First-principles data

MACE-MPA-0 (machine-learned potential) gives neutral B at an interstitial site in alpha-Tl (-1% biaxial (0001) strain, 36-atom supercell, elemental reference states) a formation energy of 2.77 eV. SevenNet-0+D3(BJ) (machine-learned potential) gives a neutral Zn vacancy defect (site 4 of 4) in CdZn4S5 [#8] (30-atom cell, chemical potentials of the pure elements) a formation energy of 3.45 eV. PET-MAD-S 1.6 (machine-learned potential) gives the neutral Ga self-interstitial in Ga2AsBi [#160] (28-atom cell, chemical potentials of the pure elements) a formation energy of 1.59 eV. PET-MAD-S 1.6 (machine-learned potential) gives a neutral Pd vacancy defect (site 1 of 2) in Pt3PdSi2 [#38] (36-atom cell, chemical potentials of the pure elements) a formation energy of 0.83 eV. DFT-LDA gives a neutral O vacancy (4-fold site) in LaYO3 [P3m1] (30-atom cell, from the pure elements) a formation energy of 7.24 eV. GGA-PBEsol predicts that a neutral Mg vacancy defect (site 1 of 3) in Mg6CdZnO8 [#123] (32-atom cell, chemical potentials of the pure elements) has a formation energy of 6.68 eV. vdW-DF predicts that a neutral As vacancy defect (next to 1 Al and 3 Ga) in Ga2AlAs3 [#156] (24-atom cell, chemical potentials of the pure elements) (remark: doubtful: it includes the strain energy of another functional's geometry) has a formation energy of 2.56 eV. GGA-PBEsol gives a neutral Sc vacancy defect (site 2 of 2) in Sc3InN4 [#123] (32-atom cell, chemical potentials of the pure elements) a formation energy of 9.60 eV.